Calculated properties

Calculations on the reaction WO(OH)Cl2* → WO2Cl2* + H* on W(110) with rev-vdW-DF2 (remark: this method puts whole depositions too far uphill; a pose with a barely broken bond is lower) yield a reaction energy for separately adsorbed reactants and products of -0.72 eV. With RPBE//r2SCAN+rVV10, we obtain for the etch step (*Si)2SiF2 + HF(g) → (*Si)SiF3 + *SiH (HF breaking the Si-Si back bond; once the site has reacted with 1 HF) on Si(100)-(2×1) passivated with one H per dimer atom (two per dimer) (cell area 1.18 nm²) (remark: not checked against measurements) an adsorption energy of the unreacted molecule (negative = exothermic) of 0.02 eV and an energy of reaction, separated reactants to product of -0.74 eV. Calculations on one Cr atom on defect-free freestanding single-layer 1T-HfS2 with rev-vdW-DF2 on r2SCAN+rVV10 geometries (remark: not checked against measurements; may not be converged; assumes that the spin changes freely) yield a through-sheet diffusion barrier from where the atom lands of 2.77 eV. With HSE06 on r2SCAN geometries, we obtain for an O atom (neighbours Zn at 1.91 Å (which has 3 O), In at 2.10 Å (5 O), In at 2.10 Å (4 O); 2.87 Å from the defect) at an O vacancy (charge 0; the missing O was bonded to 2 In, 1 Ga and 1 Zn; nearest metals Zn at 1.8 Å, Ga at 1.9 Å, In at 2.6 Å, In at 2.6 Å and Ga at 3.3 Å) in amorphous InGaZnO4 of low density (4.75 g/cm³) (remark: such values missed their lab check; a learned potential made the glass) a ¹⁷O NMR quadrupolar coupling parameter C_Q of 6.00 MHz and a ηQ of 0.40. With DFT (r2SCAN), we obtain for a Zn atom (bonded to 4 O; 3.51 Å from the defect) at an O vacancy (charge 0; the missing O was bonded to 3 In; nearest metals In at 1.8 Å, In at 1.9 Å, In at 2.5 Å, In at 3.2 Å and Zn at 3.5 Å) in amorphous oxide with a metal composition of In:Ga:Zn = 2:1:2 (remark: not checked against measurements; a learned potential made the glass; with the core hole its sign may differ) an initial-state Zn 1s core-level binding energy shift relative to the Zn average in the defect-free film of 0.10 eV and an initial-state chemical shift of the Zn 1s XPS binding energy from the same atom's defect-free value of 0.01 eV. Calculations on the Hf_Si–C_Si pair in β-Si3N4 (charge -3, C1 symmetry, local vibrational mode: the highest of 2 found about its light atoms, mainly a stretch of N-C) with PBEsol at r2SCAN's lattice (remark: the defect has a further local mode, which wasn't calculated) yield a harmonic frequency of 1274 cm⁻¹. Calculations on Al at the Σ17 (410)[001] symmetric tilt grain boundary in fcc Cu (substituting for Cu, 1.26 solute atoms per nm²) with LAK + Landauer transport (remark: the same calculation in r2SCAN missed its lab check on pure metals' clean boundaries; may not be converged) yield an additional specific resistance due to the solute of -0.002 fΩ m², a RA of 0.131 fΩ m², an average electron reflection coefficient of 13.0 % and a conductance per area from the Landauer formula of 0.9858 ×10¹⁵ S/m². Calculations on the reaction OH(surface) + HF(g) → F(surface) + H2O(g) on F-modified α-quartz SiO2(0001) with F in place of 9.7 OH per nm², on a surface of 9.7 geminal silanols per nm² (cell area 1.44 nm²) with HSE06//r2SCAN+rVV10 (remark: not checked against measurements) yield a cumulative average reaction energy up to this coverage, starting from zero of -0.23 eV and an average reaction energy from 6.3 per nm² to this coverage of -0.24 eV. With PBE0-D3(BJ)//ωB97X-D3(BJ), we obtain for the gas-phase reaction Al(CH3)3 + Si(OH)(NH2)3 → Al(OSi(NH2)3)(CH3)2 + CH4 (second reactant: a molecular model of a silanol on nitride; surface modeled: silicon nitride) (remark: not checked against measurements; the new group bends back onto the metal, which a surface may not allow) a ΔrH(298 K) of -206.8 kJ/mol. Calculations on a H_i center in c-BN with r2SCAN with HSE06 band edges (remark: a charge may not be stable; such peaks were too low in GaN; not checked against measurements) yield an emission maximum assuming radiative hole capture by a center of charge 0 of 3.26 eV. Calculations on an O atom (neighbours Ga at 1.86 Å (which has 4 O), Zn at 2.11 Å (4 O), Zn at 2.13 Å (4 O), In at 2.19 Å (5 O); 2.4 Å from the defect) at an O vacancy holding one H (charge +1; as H on metal; the missing O was bonded to 2 In, 1 Ga and 1 Zn; nearest metals In at 2.1 Å, In at 2.3 Å, Ga at 2.3 Å, Zn at 3.0 Å and Zn at 3.4 Å) in amorphous oxide with a metal composition of In:Ga:Zn = 2:1:3 with HSE06 ΔSCF on r2SCAN geometries (remark: not checked against measurements; a learned potential made the glass; without the cell's charged background, about 0.2 eV higher per unit of positive charge) yield a ΔBE(O 1s) relative to the O mean in the defect-free film of 0.48 eV. With a collision-limit estimate on ωB97M-V//PBE0-D3(BJ), we obtain for the gas-phase reaction Cu(OAc) → Cu + OAc (remark: not checked against measurements) a log10 of the upper-bound first-order rate constant (s⁻¹) in the high-pressure limit at 200 °C of -22.3, a log10 of the upper-bound first-order rate constant (s⁻¹) in the high-pressure limit at 300 °C of -15.6 and a log10 of the upper-bound first-order rate constant (s⁻¹) in the high-pressure limit at 400 °C of -10.8. With r2SCAN+rVV10//rev-vdW-DF2, we obtain for the dissociation step *Al(CH3)Cl2 → *AlCl2 + *CH3 on the (211) facet of Rh (remark: this method puts whole depositions too far uphill; the slab's lower magnetic state isn't used) a reaction energy for separately adsorbed reactants and products of -0.57 eV. Calculations on the gas-phase reaction SiF3(NSi2H6) → SiF3 + NSi2H6 (NSi2H6: disilylamido) with a collision-limit estimate on PBE0-D3(BJ) (remark: not checked against measurements) yield a log10 of the upper-bound first-order rate constant (s⁻¹) in the high-pressure limit at 200 °C of -35.0, a log10 of the upper-bound first-order rate constant (s⁻¹) in the high-pressure limit at 300 °C of -25.4 and a log10 of the upper-bound first-order rate constant (s⁻¹) in the high-pressure limit at 400 °C of -18.8. With r2SCAN + Landauer transport, we obtain for the Σ13 (510)[001] symmetric tilt grain boundary in CsCl-type IrAl (remark: this method missed its lab check on pure metals' clean boundaries; the boundary changed form in its last relaxation; may not be converged) a RA of 6.98 fΩ m², an average electron reflection coefficient of 69.1 % and a conductance per area from the Landauer formula of 0.09898 ×10¹⁵ S/m². With r2SCAN+rVV10 with HSE06 band edges, we obtain for a Si_i center in 1T-HfS2 (#164) (remark: a lower state may be missing; the guest may have taken a host atom's site; a charge may not be stable; a further charge may be stable) a highest thermodynamically stable charge state of 4 e. With r2SCAN + T-matrix and Boltzmann transport, we obtain for an Al_Ga center in zinc blende GaSb (defect charge q = 0, n_def = 1 × 10^20 cm^-3, T = 300 K, RTA solution) (remark: this method missed its lab check) a phonon frequency at 50% thermal conductivity accumulation of 1.2 THz and a phonon MFP at 50% thermal conductivity accumulation of 590 nm. With rev-vdW-DF2, we obtain for Ru(CH3NC(CH2)NCH3)(Me-amd) adsorbed on Ru(10-11) (Me-amd: N,N'-dimethylacetamidinate) a nearest-neighbour distance from adsorbate Ru to surface Ru of 2.58 Å, a shortest C-Ru distance (adsorbate C, surface Ru) of 2.20 Å, a shortest N-Ru distance (adsorbate N, surface Ru) of 2.04 Å, a d_max(C-C) within the adsorbate of 1.51 Å, a longest Ru-N bond length in the adsorbate of 2.08 Å and a longest C-N bond length in the adsorbate of 1.48 Å. With HSE06 + Boltzmann transport with a constant mean free path, we obtain for hexagonal S2 Sn1 Ta1 (#194) (r2SCAN-relaxed structure) (remark: the same calculation in r2SCAN missed its lab check; may not be converged; so anisotropic that a polycrystal's value can lie far from the mean) an initial slope dρ_H/dB of the ordinary Hall resistivity for B ∥ a at 295 K (negative if electron-like) of 5.82 ×10⁻¹⁰ m³/C, a 295 K low-field ordinary Hall coefficient (B along c, electrons negative, holes positive) of 1.34 ×10⁻¹⁰ m³/C and a direction-averaged initial slope dρ_H/dB of the ordinary Hall resistivity at 295 K (negative if electron-like) of 4.33 ×10⁻¹⁰ m³/C. Calculations on a tetragonal PbTiO3(001) film (space group P4mm) between two short-circuited RuO2-terminated SrRuO3(001) electrodes (PbO-terminated film of 17 cation planes under -2% biaxial strain, cubic perovskite SrRuO3 electrodes coherently strained to the film, sharp interfaces, monodomain) with PBEsol on r2SCAN+rVV10 geometries (remark: not checked against measurements; sensitive to spin; carriers spilled into the film in r2SCAN+rVV10, so barriers and fields reflect a pinned band edge, not the interface) yield a through-thickness electric field in the film (positive along P, negative against it) of -4.5 MV/cm. Calculations on a Ga atom (bonded to 4 O; 3.13 Å from the defect) at an O vacancy holding one H (charge +1; as H on metal; the missing O was bonded to 2 In and 2 Zn; nearest metals Zn at 1.8 Å, In at 2.1 Å, In at 2.5 Å, Zn at 2.6 Å and In at 3.1 Å) in amorphous oxide with a metal composition of In:Ga:Zn = 3:1:2 with HSE06 on r2SCAN geometries (remark: such values missed their lab check; a learned potential made the glass; the sign means little, as η is near 1) yield a quadrupole interaction constant C_Q of the ⁷¹Ga nucleus of 15.6 MHz. Calculations on the H_i–N_O pair in o-HfO2 (#29) (charge state 0, 3-fold coordinated O site, C1 symmetry) with DFT (r2SCAN) yield a H···A distance (A = nearest acceptor faced by the defect H, here O) of 2.09 Å, a length of the defect's N-H bond of 1.020 Å and a net integrated spin magnetization of 0 μB. With r2SCAN-D4//ωB97X-D3(BJ), we obtain for the gas-phase dissociative ionization e⁻ + Rh(hfac)(C2H4)2 → Rh(C2H4)2 + hfac⁺ (rearranged) + 2 e⁻ (hfac: hexafluoroacetylacetonato) (remark: not checked against measurements) a thermochemical threshold at 0 K of 14.34 eV. Calculations on the reaction MoH2Cp2* → MoHCp2* + H* on Mo(110) precovered with 11.4 H per nm² (1.75 nm² cell) with harmonic transition-state theory on optB88-vdW//rev-vdW-DF2 (remark: the same calculation in rev-vdW-DF2 missed its lab check on clean surfaces' barriers; an adsorbed state may be short-lived; may be too fast, as any rise to the separated fragments isn't counted) yield a decadic logarithm of the forward rate coefficient in s⁻¹ at 200 °C of 9.3, a decadic logarithm of the forward rate coefficient in s⁻¹ at 300 °C of 10.0 and a decadic logarithm of the forward rate coefficient in s⁻¹ at 400 °C of 10.5. With hybrid DFT (HSE06), we obtain for Y on S's site in free-standing monolayer 2H-WS2 (remark: not checked against measurements) a formation energy when neutral (from hcp Y and α-S) of 1.96 eV. With r2SCAN+rVV10, we obtain for SiMe4 adsorbed on bare Ge(100), with buckled dimers (p(2×2)) (non-dissociative adsorption, θ = 0.78 nm⁻²) a net QTAIM charge of the adsorbate of -0.02 e and a shift in the local vacuum level above the surface upon adsorption of -0.22 eV. With r2SCAN+rVV10, we obtain for a free-standing (111) film of 5 cation layers cut from monoclinic (P21/c) Hf0.5Zr0.5O2 (Hf and Zr in alternate planes, with 4 H2O taken up on each face per 49 Å² cell) (remark: not checked against measurements; sensitive to the arrangement of H) a mean cation q_Bader (cation layer 1 from the higher-E_vac face) of 2.67 e, a mean cation q_Bader (cation layer 2 from the higher-E_vac face) of 2.66 e, a mean cation q_Bader (cation layer 3 from the higher-E_vac face) of 2.66 e, a mean cation q_Bader (cation layer 4 from the higher-E_vac face) of 2.66 e and a mean cation q_Bader (cation layer 5 from the higher-E_vac face) of 2.67 e. Calculations on Al(C2H5)3I on Al-terminated Al3Ti(110) with rev-vdW-DF2 (remark: this method missed its lab check) yield a formation energy w.r.t. Al(s) + CH4(g) + HI(g) + H2(g) of 1.95 eV. Calculations on W(NtBu)2(NMe2)2 adsorbed on TiN(111), with a full layer of O in the places of the next N, and H on one O in three (non-dissociative adsorption, θ = 0.62 nm⁻²) with r2SCAN+rVV10 (remark: an idealized termination; at best metastable, as a reacted form is lower in r2SCAN+rVV10) yield an O-H(surf)···N hydrogen bond length (shortest, H···N) of 1.69 Å, a largest W-N bond length change, adsorbed minus free molecule of 0.054 Å and a largest C-N bond length change, adsorbed minus free molecule of 0.024 Å. Calculations on Ti(CH3)2* dissociation into Ti(CH3)* + CH3* on the silicon-terminated (210) surface of TiSi (b < c < a setting) with rev-vdW-DF2 (remark: this method puts whole depositions too far uphill) yield a reaction energy for separately adsorbed reactants and products of 0.78 eV. Calculations on the reaction Al(Me-amd)I2* → AlI2* + Me-amd* on Al/Co-terminated CoAl(110) (Me-amd: N,N'-dimethylacetamidinate) with harmonic transition-state theory on rev-vdW-DF2 (remark: this method missed its lab check on barriers; a bond is so stretched that an adsorbate may be little more than its pieces; close to its periodic image, so may depend on the cell's size; only an estimate, as no saddle converged; further bonds break past the saddle) yield a log10 of the reverse reaction rate per site in s⁻¹ at unit coverages and 300 °C of -5.1. With DD-r2SCAN, we obtain for Tc on Ga's site in wurtzite GaN (P63mc) (in its lowest form at each charge) (remark: not checked against measurements) a double donor level (+/2+) above Ev of 1.78 eV, a pressure coefficient of ε(+2/+1) − EV of -7 meV/GPa and a d(EC − ET)/dp, +2/+1 level of 45 meV/GPa.